Calculated properties

a 4-layer stack of MoS2 in AbA CaC BcB CbC stacking (sites lettered from the bottom, anions in capitals) was studied in rev-vdW-DF2 (remark: not checked against measurements), where its interlayer gap d between layers 1 and 2 from the bottom, measured between facing atomic planes equals 3.018 Å, its interlayer gap d between layers 2 and 3 from the bottom, measured between facing atomic planes equals 3.017 Å and its interlayer gap d between layers 3 and 4 from the bottom, measured between facing atomic planes equals 3.041 Å.
a 4-layer stack of WSe2 in AbA BcB AbA BaB stacking (sites lettered from the bottom, anions in capitals) was studied in r2SCAN+rVV10, where its interlayer gap d between layers 1 and 2 from the bottom, measured between facing atomic planes equals 3.277 Å, its interlayer gap d between layers 2 and 3 from the bottom, measured between facing atomic planes equals 3.272 Å and its interlayer gap d between layers 3 and 4 from the bottom, measured between facing atomic planes equals 3.264 Å.